Compound  Theory  Remark  Result
Cmc21 BaZnF4(010) on P21/c SrBiO3(010)  r²SCAN+rVV10  -  work of separation 0.935 J/m²; shortest distance across 2.42 Å; interface dipole -0.118 eV
PtTe2/WS2 van der Waals heterostructure  r²SCAN+rVV10 with HSE06 band edges  this method failed a lab check: barrier for holes  hole barrier from the lower sheet into the upper -1.26 eV
Fm-3m BaS (100)/Fd-3m Gd2Ti2O7 (100) heterostructure  r²SCAN+rVV10 with HSE06 band edges  4f levels left out  valence offset (film less substrate) 1.61 eV; conduction offset (film less substrate) 0.186 eV
P-3m1 La2O3(0001) on I41/amd YVO4(110)  r²SCAN+rVV10 with HSE06 band edges  -  valence offset (film less substrate) 1.34 eV; conduction offset (film less substrate) 2.16 eV
P4/mbm Mo3B2(201) on F-43m BAs(110)  r²SCAN+rVV10  this method failed a lab check: work of separation  work of separation 2.52 J/m²
Fm-3m Cs2GeF6 (111)/P-3m1 Er2O2Se (0001) heterostructure  r²SCAN+rVV10 with HSE06 band edges  4f levels left out  valence offset (film less substrate) -5.97 eV; conduction offset (film less substrate) -0.148 eV
P42/mnm RuO2(110) on I41/amd HfSiO4(100)  r²SCAN+rVV10  this method failed a lab check: work of separation  work of separation 0.879 J/m²
F-43m GaP (110)/F-43m ZnSe (110) heterostructure  r²SCAN+rVV10 with HSE06 band edges  -  valence offset (film less substrate) 0.397 eV; conduction offset (film less substrate) 0.268 eV
Fm-3m NaCl (110)/Im-3 IrP3 (110) heterostructure, fit 2  r²SCAN+rVV10 with HSE06 band edges  -  valence offset (film less substrate) -4.84 eV; conduction offset (film less substrate) 1.15 eV
Fm-3m LiF(100) on R-3m RbPrSe2(10-11)  r²SCAN+rVV10  -  work of separation 0.211 J/m²; shortest distance across 2.69 Å; interface dipole 0.436 eV
Ga0.75Al0.25N/AlN on Al0.625Ga0.375N(0001)  HSE06 + spin-orbit coupling  -  electron barrier from the first layer into the second 1.12 eV; theoretical first layer's gap 3.82 eV; theoretical second layer's gap 5.43 eV
R-3c Al2O3(0001) on R-3m Bi2Se3(0001)  r²SCAN+rVV10  -  work of separation 0.397 J/m²; shortest distance across 2.73 Å; interface dipole 0.396 eV